Task: estimate the LDA result for MgCdZn2Se2S2 (Cm).
Answer: hole mass (harmonic mean over directions) 0.319 m_e and energy of mixing from MgCdZn2Se4 and MgCdZn2S4 in the Cm structure 1.676 meV/atom

Task: estimate the GGA-PBEsol result for the (112̄0) face of beta-KBiS₂ (film 6.1 angstroms in thickness).
Answer: surface energy 0.58 J/m2

Q: What does PBE+D3(BJ) give for NbWSn2S8 (Cm)?
A: The formation energy is -0.53 eV/atom.

Q: What does GGA-PBE give for TaNbMo₂O₈ (No. 2) (remark: doubtful: the cell and its end members may not have kept one structure)?
A: The energy of mixing from TaMoO4 and NbMoO4 in the P21/c structure is -1.239 meV/atom.

Task: estimate the MEAM (force field) result for the (001) face of CoFe (No. 74) (film 15.9 angstroms in thickness).
Answer: surface energy 2.46 J/m2

Task: estimate the LDA result for a neutral In-on-Al antisite in InB5Al2N8 (I-4m2) (32-atom cell, from the pure elements) (remark: doubtful: it includes the strain energy of another functional's geometry).
Answer: formation energy 4.82 eV

Task: estimate the LDA result for the (110) face of rock salt CaSe (film 8.3 angstroms in thickness).
Answer: surface energy 0.98 J/m2

Q: What does GGA-PBEsol give for Al₂InN₃ (No. 36) (remark: doubtful: it includes the strain energy of another functional's geometry)?
A: The energy of mixing from InN and AlN in the P63mc structure is 6.947 meV/atom.